LDA run on polar orthorhombic (Pca21) HfO₂ with Al on 6.25% of the cation sites and compensating vacancies on 1.56% of the O sites, (001) film, in-plane biaxial strain -1%, a single quasi-random Hf₃₀Al₂O₆₃ configuration (remark: not checked against measurements) finished: mean static permittivity (at fixed strain) = 22.3, static permittivity normal to the film (at fixed strain) = 25.3, mean optical permittivity = 5.06, static permittivity along the long axis a (at fixed strain) = 19.0, static permittivity along b (at fixed strain) = 22.7, static permittivity along the polar axis c (at fixed strain) = 25.3
LDA run on rutile TiO₂ with 1 Ti replaced by Zr in a supercell of 8 formula units, (001) film at +2% biaxial strain, space group C2, the ideal rutile cell's axes a ≤ b, single domain at 0 K and fixed strain (remark: the same calculation in r2SCAN+rVV10 missed its lab check; a very soft mode makes the permittivity uncertain normal to the film; functionals disagree on how polar it is; the cell is polar, so this may be a frozen ferroelectric's response; undoped rutile TiO2 comes out much too soft) finished: mean static permittivity = 308, static permittivity normal to the film = 205, static permittivity along a = 360, static permittivity along b = 360, static permittivity along c = 205
r2SCAN run on HfO₂:Ti (6.25 cat%) in the monoclinic P21/c phase, -2% biaxial strain relative to the polar phase's (111) plane, lowest-energy orientation for this phase, one Hf₃₀Ti₂O₆₄ SQS cell (remark: not checked against measurements; the monoclinic phase is strongly distorted) finished: mean static permittivity (at fixed strain) = 21.5, static permittivity normal to the film (at fixed strain, with its long axis at about 55° to the film's normal, its twofold axis at about 55° to the film's normal and the normal within its acute angle) = 20.1, mean optical permittivity = 4.64, lowest principal static permittivity (at fixed strain) = 15.2, middle principal static permittivity (at fixed strain) = 21.3, highest principal static permittivity (at fixed strain) = 28.0
HSE06 run on baddeleyite-type (P21/c) Hf₀.₅Zr₀.₅O₂ with Sn substituting 6.25% of the cations and uncompensated vacancies on 3.12% of the O sites, stress-free, Hf₁₅Zr₁₅Sn₂O₆₂ SQS supercell, one configuration (remark: not checked against measurements) finished: mean static permittivity (at fixed strain) = 19.2, mean optical permittivity = 4.57, lowest principal static permittivity (at fixed strain) = 16.7, middle principal static permittivity (at fixed strain) = 19.7, highest principal static permittivity (at fixed strain) = 21.3
PBEsol run on rutile TiO₂ with 2 Ti replaced by Lu and 1 oxygen vacancy in a supercell of 8 formula units, most stable configuration found, fully relaxed cell, orthorhombic Imm2, parent rutile axes with a ≤ b, monodomain, constant strain, T = 0 K (remark: the same calculation in r2SCAN+rVV10 missed its lab check; undoped rutile TiO2 comes out much too soft) finished: mean static permittivity = 34.6, static permittivity along a = 32.0, static permittivity along b = 32.0, static permittivity along c = 39.7
PBEsol run on polar Pca2₁ phase of ZrO₂ with 6.25 cat.% Lu and 6.25 cat.% Nb, stress-free, Zr₂₈Lu₂Nb₂O₆₄ SQS supercell, one configuration finished: mean static permittivity (at fixed strain) = 27.0, static permittivity along the long axis a (at fixed strain) = 23.3, static permittivity along b (at fixed strain) = 29.8, static permittivity along the polar axis c (at fixed strain) = 28.0
r²SCAN+rVV10 run on Y/Nb co-substituted ZrO₂ (monoclinic, P21/c) with cation fractions of 6.25% and 6.25%, respectively, 0% biaxial strain relative to the polar phase's (001) plane, lowest-energy orientation for this phase, one Zr₂₈Y₂Nb₂O₆₄ SQS cell (remark: not checked against measurements) finished: mean static permittivity (at fixed strain) = 20.7, static permittivity normal to the film (at fixed strain, with its long axis along the film's normal and its twofold axis in the film's plane) = 16.9, mean optical permittivity = 4.96, lowest principal static permittivity (at fixed strain) = 16.5, middle principal static permittivity (at fixed strain) = 22.3, highest principal static permittivity (at fixed strain) = 23.1
HSE06 run on monoclinic (P21/c) ZrO2 with N on 3.12% of the anion sites and H on 3.12% of the anion sites, supercell of Zr₃₂O₆₀N₂H₂, σij = 0 for all components finished: mean static permittivity (at fixed strain) = 19.1, lowest principal static permittivity (at fixed strain) = 16.5, middle principal static permittivity (at fixed strain) = 20.0, highest principal static permittivity (at fixed strain) = 20.8
LDA run on polar orthorhombic (Pca21) Hf0.5Zr0.5O2 with Sr on 6.25% of the cation sites and compensating vacancies on 3.12% of the O sites, (111) film at -2% biaxial strain, one quasi-random Hf15Zr15Sr2O62 cell (remark: not checked against measurements) finished: mean static permittivity (at fixed strain) = 25.5, static permittivity normal to the film (at fixed strain) = 28.3, mean optical permittivity = 5.20, static permittivity along the long axis a (at fixed strain) = 21.7, static permittivity along b (at fixed strain) = 23.5, static permittivity along the polar axis c (at fixed strain) = 31.4
PBEsol run on tetragonal Hf₀.₅Zr₀.₅O₂:Ga,Ta (P42/nmc, 12.5% Ga and 12.5% Ta relative to all cations), stress-free, Hf₁₂Zr₁₂Ga₄Ta₄O₆₄ SQS supercell, one configuration (remark: the same calculation in r2SCAN+rVV10 missed its lab check; the tetragonal cell is distorted, and is tetragonal only on average; the cell is held, and may deform if free; linear only in small fields) finished: mean static permittivity (at fixed strain) = 44.2, lowest principal static permittivity (at fixed strain) = 18.9, middle principal static permittivity (at fixed strain) = 41.7, highest principal static permittivity (at fixed strain) = 72.0
r²SCAN+rVV10 run on La-doped tetragonal (P42/nmc) Hf₀.₅Zr₀.₅O₂ with La on 12.5% of cation sites and compensating vacancies on 3.12% of O sites, -2% biaxial strain relative to the polar phase's (001) plane, lowest-energy orientation for this phase, one Hf₁₄Zr₁₄La₄O₆₂ SQS cell (remark: this method missed its lab check; the tetragonal cell is distorted, and is tetragonal only on average) finished: mean static permittivity (at fixed strain) = 30.7, static permittivity normal to the film (at fixed strain, with its fourfold axis along the film's normal) = 29.0, lowest principal static permittivity (at fixed strain) = 27.5, middle principal static permittivity (at fixed strain) = 31.1, highest principal static permittivity (at fixed strain) = 33.5
HSE06 run on monoclinic (P21/c) ZrO2 with Ta on 3.12% of the cation sites and N on 1.56% of the anion sites, stress-free, one quasi-random Zr31TaO63N cell finished: mean static permittivity (at fixed strain) = 19.6, lowest principal static permittivity (at fixed strain) = 16.3, middle principal static permittivity (at fixed strain) = 20.5, highest principal static permittivity (at fixed strain) = 21.8
LDA run on B1-MgO/B1-BeO (110) superlattice, 2 and 2 cation planes in turn, stress-free, space group P1, pseudocubic axes a ≤ b, single domain at 0 K and fixed strain (remark: not checked against measurements; the rock-salt cell is probably only metastable; r2SCAN+rVV10 misses the rise in permittivity seen in real (Be,Mg)O films) finished: mean static permittivity = 9.02, static permittivity normal to the layers = 7.39, static permittivity along a = 8.69, static permittivity along b = 8.75, static permittivity along c = 9.62
r²SCAN+rVV10 with PBEsol's Born charges and ε∞ run on 8-formula-unit anatase TiO₂ cell containing 2 substitutional Y_Ti and 2 interstitial H_i, stress-free P1 cell, most stable atomic arrangement found, axes from the ideal anatase lattice (a ≤ b), evaluated for a single domain at 0 K with strain clamped (remark: this method missed its lab check; the anatase cell is partly reconstructed) finished: mean static permittivity = 36.9, static permittivity along a = 55.7, static permittivity along b = 24.7, static permittivity along c = 30.2
LDA run on SrHfO₃ perovskite with 1 Mg on Hf sites and 1 oxygen vacancy per 8 f.u., minimum-energy configuration among those sampled, fully optimized, P1 symmetry, a ≤ b ≤ c in pseudocubic notation, monodomain, clamped-cell response at 0 K (remark: the same calculation in r2SCAN+rVV10 missed its lab check) finished: mean static permittivity = 24.4, static permittivity along a = 27.0, static permittivity along b = 23.2, static permittivity along c = 23.1
r²SCAN+rVV10 run on tetragonal (P42/nmc) HfO2 with uncompensated vacancies on 3.12% of the O sites, stress-free, Hf32O62 cell (remark: this method missed its lab check; functionals disagree widely) finished: mean static permittivity (at fixed strain) = 73.0, lowest principal static permittivity (at fixed strain) = 17.4, middle principal static permittivity (at fixed strain) = 100.1, highest principal static permittivity (at fixed strain) = 101.6